crystal	system	method	remark	log10 of the rate constant (s⁻¹) for reaction from the adsorbed state at 300 °C	log10 of the rate constant (s⁻¹) for reaction from the adsorbed state at 400 °C
hydroxylated α-cristobalite SiO2(101) (single silanols, 4.9 OH/nm²)	reaction Ge-O-H* + ZnEt2 → Ge-O-ZnEt* + C2H6 (next cycle's ligand exchange; following O-H* + GeCl4 → O-GeCl3* + HCl and then O-GeCl3* + H2O → O-GeCl2(OH)* + HCl and then O-GeCl2(OH)* + H2O → O-GeCl(OH)2* + HCl and then O-GeCl(OH)2* + H2O → O-Ge(OH)3* + HCl; the grafted Ge is bonded to one O of the surface), in-plane supercell area of 1.63 nm²	transition-state theory on HSE06-D3(BJ)//r²SCAN+rVV10 with a CCSD(T) cluster correction	r2SCAN+rVV10 missed its lab check on barriers	6.3	7.2